δ-TaN (space group Fm-3m) by optB88-vdW -> near-Fermi-level density of states (DOS, window half-width ≈ 0.2 eV) 0.428 states/eV per atom, Fermi-surface average of vF 9.600 10⁵ m/s
tetragonal VGe2 (space group #139) by r²SCAN+D3(BJ)-ATM -> near-Fermi-level density of states (DOS, window half-width ≈ 0.2 eV) 0.403 states/eV per atom, Fermi-surface average of vF 5.205 10⁵ m/s
cubic CaMg (space group #221) by HSE12s+SOC -> near-Fermi-level density of states (DOS, window half-width ≈ 0.2 eV) 0.769 states/eV per atom, Fermi-surface average of vF 6.673 10⁵ m/s, Hill-averaged shear modulus GH 15.18 GPa, E_VRH 37.86 GPa, single-crystal elastic constant C11 33.50 GPa, single-crystal elastic constant C12 20.67 GPa
Pd2Se3 (space group R-3m), at 1 GPa by HSEsol -> near-Fermi-level density of states (DOS, window half-width ≈ 0.2 eV) 0.430 states/eV per atom